Simulation summary

1. P diffusion in the Σ9 symmetric tilt grain boundary of fcc Cu with (221) boundary plane and [1-10] tilt axis: PBEsol (remark: the same calculation in r2SCAN missed its lab check) energy change on segregation from the lowest-energy site in bulk Cu (negative if energetically favourable) -0.57 eV